Simulation summary

Crystal; Symmetry; System; Theory; Result
CaPd2Al3; P6/mmm; -; r2SCAN+rVV10; "principal EFG component V_zz at Ca 2.58 10²¹ V/m²; η_Q(Ca) 0.00; highest ⁴³Ca NQR frequency 0.55 MHz; magnitude of the ⁴³Ca quadrupole coupling constant (QCC) 2.55 MHz"
CaCu2Al3; P6/mmm; -; r2SCAN+rVV10; "principal EFG component V_zz at Ca 1.42 10²¹ V/m²; η_Q(Ca) 0.00; highest ⁴³Ca NQR frequency 0.30 MHz; magnitude of the ⁴³Ca quadrupole coupling constant (QCC) 1.40 MHz"
CaOs2Si2; I4/mmm; element: Ca; r2SCAN+rVV10; "principal EFG component V_zz at Ca -3.78 10²¹ V/m²; η_Q(Ca) 0.00; magnitude of the ⁴³Ca quadrupole coupling constant (QCC) 3.73 MHz; highest ⁴³Ca NQR frequency 0.80 MHz"
LiCaSb; P4/nmm; -; r2SCAN+rVV10; "principal EFG component V_zz at Ca 1.33 10²¹ V/m²; η_Q(Ca) 0.00; highest ⁴³Ca NQR frequency 0.28 MHz; magnitude of the ⁴³Ca quadrupole coupling constant (QCC) 1.31 MHz"
CaRh2Si2; I4/mmm; element: Ca; r2SCAN+rVV10; "principal EFG component V_zz at Ca -2.04 10²¹ V/m²; η_Q(Ca) 0.00; magnitude of the ⁴³Ca quadrupole coupling constant (QCC) 2.01 MHz; highest ⁴³Ca NQR frequency 0.43 MHz"